DFT results

(0001)-oriented rhombohedral Bi surface [R-3m, #166], t_film = 7.7 Å by DFT-PBEsol → work function 4.22 eV [measured: Bi (α-As type, R-3m): work function = 4.3 eV]
InAl3, (0001) film, about 8 Å thick, with Y for the outermost In by DFT-PBE → work function 3.50 eV